cubic SrPt₂ in #227 | r²SCAN | near-Fermi-level density of states (DOS, window half-width ≈ 0.4 eV): 0.530 states/eV per atom
pyrite-type PdSb₂, (111) surface plane, 7.5-Å-thick slab | PBEsol | near-Fermi-level density of states (DOS, window half-width ≈ 0.4 eV): 0.418 states/eV per atom
tetragonal MoCrAl in #107 | rev-vdW-DF2 | near-Fermi-level density of states (DOS, window half-width ≈ 0.4 eV): 0.758 states/eV per atom
hexagonal WC in #187, Bi-on-W substitution, 1 out of 18 | r2SCAN+rVV10 | near-Fermi-level density of states (DOS, window half-width ≈ 0.4 eV): 0.181 states/eV per atom
orthorhombic ordered Hf₀.₂₅Zr₀.₇₅Al₃ in #38 | r²SCAN | near-Fermi-level density of states (DOS, window half-width ≈ 0.4 eV): 0.268 states/eV per atom | excess enthalpy over a mechanical mixture of Fmmm ZrAl₃ and Fmmm HfAl₃: 0.216 meV/atom
hexagonal ordered W₀.₂₅Mo₀.₇₅C in #187, P-on-C substitution (next to 6 Mo), 1 out of 12 | PBEsol | near-Fermi-level density of states (DOS, window half-width ≈ 0.4 eV): 0.202 states/eV per atom
R8 Ge | PBE | near-Fermi-level density of states (DOS, window half-width ≈ 0.4 eV): 0.164 states/eV per atom
orthorhombic Pt₃Si₂ in #63 | r²SCAN | near-Fermi-level density of states (DOS, window half-width ≈ 0.4 eV): 0.319 states/eV per atom
tetragonal Hf₂TiN₃ in #139 | PBEsol | near-Fermi-level density of states (DOS, window half-width ≈ 0.4 eV): 0.351 states/eV per atom
Si3CGe2 in P3m1, Ga substituting for Si (next to 1 C), 1 in 12 | GFN1-xTB (tight binding) | near-Fermi-level density of states (DOS, window half-width ≈ 0.4 eV): 0.159 states/eV per atom
orthorhombic AgCuAs₂Te₂ in #31, Br-on-Te substitution (next to 3 Ag and 1 As), 1 out of 8 | PBEsol | near-Fermi-level density of states (DOS, window half-width ≈ 0.4 eV): 0.306 states/eV per atom
MnCo2Ge in Fm-3m, V substituting for Mn, 12.5% V | optB86b-vdW | near-Fermi-level density of states (DOS, window half-width ≈ 0.4 eV): 0.463 states/eV per atom | degree of spin polarisation around E_F: 43.94 % | net magnetic moment of the simulation cell (spin only): 38.03 μ_B | largest atomic spin magnetic moment: 3.048 μ_B
rhombohedral AlBNSb in #160, Zn-on-Al substitution, 1 out of 7 | PBE | near-Fermi-level density of states (DOS, window half-width ≈ 0.4 eV): 0.123 states/eV per atom
Sn2GeSi in P3m1, P substituting for Si (next to 4 Sn), 1 in 8 | PBEsol | near-Fermi-level density of states (DOS, window half-width ≈ 0.4 eV): 0.216 states/eV per atom
hexagonal TaPbS₂ in #194, Sb-on-Pb substitution, 1 out of 8 | r²SCAN | near-Fermi-level density of states (DOS, window half-width ≈ 0.4 eV): 0.284 states/eV per atom
monoclinic Hf₂TiC₃ in #10, Sc-on-Hf substitution (site 2 of 3), x_Sc = 12.5% | PBE | near-Fermi-level density of states (DOS, window half-width ≈ 0.4 eV): 0.173 states/eV per atom
monoclinic SnPbSi₄C₂Ge₄ in #8 | PBEsol | near-Fermi-level density of states (DOS, window half-width ≈ 0.4 eV): 0.208 states/eV per atom
HfNbN2 in P-3m1, neutral N vacancy (next to 6 Hf), 32-atom cell | LDA | near-Fermi-level density of states (DOS, window half-width ≈ 0.4 eV): 0.301 states/eV per atom
Ag3W in Fm-3m | vdW-DF-cx (remark: doubtful) | near-Fermi-level density of states (DOS, window half-width ≈ 0.4 eV): 0.835 states/eV per atom
ScTiN2 in P4/mmm, Pb substituting for Sc, 1 in 8 | PBEsol | near-Fermi-level density of states (DOS, window half-width ≈ 0.4 eV): 0.322 states/eV per atom
orthorhombic ordered Ta₀.₅Nb₀.₅P in #25 | PBE | near-Fermi-level density of states (DOS, window half-width ≈ 0.4 eV): 0.230 states/eV per atom
triclinic MoReS₂Se₂ in #1, As-on-S substitution (site 4 of 4), 1 out of 8 | LDA | near-Fermi-level density of states (DOS, window half-width ≈ 0.4 eV): 0.331 states/eV per atom
L10 NiFe in P4/mmm, Pt substituting for Fe, 1 in 16 | r²SCAN | near-Fermi-level density of states (DOS, window half-width ≈ 0.4 eV): 0.555 states/eV per atom | degree of spin polarisation around E_F: -54.28 % | net magnetic moment of the simulation cell (spin only): 53.7 μ_B | largest atomic spin magnetic moment: 2.965 μ_B
cubic Nb₃In in #223 | PBEsol | near-Fermi-level density of states (DOS, window half-width ≈ 0.4 eV): 1.299 states/eV per atom
monoclinic TiAl in #12 | r2SCAN+rVV10 | near-Fermi-level density of states (DOS, window half-width ≈ 0.4 eV): 0.606 states/eV per atom
tetragonal Ba₂TiNbO₆ in #123 | PBE | near-Fermi-level density of states (DOS, window half-width ≈ 0.4 eV): 0.215 states/eV per atom
orthorhombic ordered Zr₀.₅Ti₀.₅Si₂ in #22, Al-on-Si substitution (next to 9 Si, 2 Ti and 3 Zr), 1 out of 24 | PBE | near-Fermi-level density of states (DOS, window half-width ≈ 0.4 eV): 0.376 states/eV per atom
trigonal TiMoS₂Te₂ in #156 | PBE+D2 | near-Fermi-level density of states (DOS, window half-width ≈ 0.4 eV): 0.445 states/eV per atom
delafossite PtCoO₂, neutral Pt antisite on the Co site, 28-atom supercell | PBE (remark: doubtful: the average over energy may be far from the value at the Fermi level itself, and can even change the other way) | near-Fermi-level density of states (DOS, window half-width ≈ 0.4 eV): 0.333 states/eV per atom
HfNbCN in R3m, Zr substituting for Nb, 1 in 7 | r²SCAN | near-Fermi-level density of states (DOS, window half-width ≈ 0.4 eV): 0.286 states/eV per atom
ZrSnSe4 in Imma | RPBE | near-Fermi-level density of states (DOS, window half-width ≈ 0.4 eV): 0.278 states/eV per atom
hexagonal NbWS₄ in #187, Ta-on-Nb substitution, 1 out of 4 | PBE+D3(BJ) | near-Fermi-level density of states (DOS, window half-width ≈ 0.4 eV): 0.351 states/eV per atom